We ran DD-PBE0 on HSE06 geometries on B on Si's site next to interstitial Mn in diamond cubic Si (Fd-3m) (charge +1, spin 5/2, about C3v symmetry, nucleus: Si with 4 Si at 2.35 to 2.36 Å, 4.64 Å from the atom with the most spin, mean of 3 alike) (remark: the isotropic part lacks core polarization) and found that its isotropic ²⁹Si hyperfine coupling a is -1.95 MHz and its axial ²⁹Si hyperfine coupling b (A∥ = a + 2b) is -0.33 MHz.

We ran HSE06 on B on C's site in 4H-SiC (P63mc) (4H polytype, charge +1, spin 1, on the quasi-cubic site of C, about Cs symmetry, nucleus: Si with 4 C at 1.88 to 1.90 Å, 3.21 Å from the atom with the most spin) (remark: the ground state is unsure; the isotropic part lacks core polarization) and found that its isotropic ²⁹Si hyperfine coupling a is 6.19 MHz and its axial ²⁹Si hyperfine coupling b (A∥ = a + 2b) is 0.64 MHz.

When C$_{\mathrm{N}}$-V$_{\mathrm{N}}$ in sinoite (disilicon dinitride oxide) (charge -1, spin 1/2, about C1 symmetry, nucleus: Si with 1 O at 1.64 Å and 2 N at 1.72 to 1.75 Å, with the most spin) is calculated with DD-PBE0 on HSE06 geometries (remark: the isotropic part lacks core polarization), the isotropic ²⁹Si hyperfine coupling a is -815 MHz and the axial ²⁹Si hyperfine coupling b (A∥ = a + 2b) is -47.7 MHz.

When C$_{\mathrm{O}}$-C$_{\mathrm{O}}$ in alpha-quartz silicon dioxide (No. 154) (charge +1, spin 1/2, about C1 symmetry, nucleus: Si with 3 O at 1.60 to 1.61 Å and 1 C at 1.87 Å, 1.87 Å from the atom with the most spin) is calculated with PBEsol on HSE06 geometries (remark: this charge is never the stable one; the isotropic part lacks core polarization), the isotropic ²⁹Si hyperfine coupling a is -39.6 MHz and the axial ²⁹Si hyperfine coupling b (A∥ = a + 2b) is -4.80 MHz.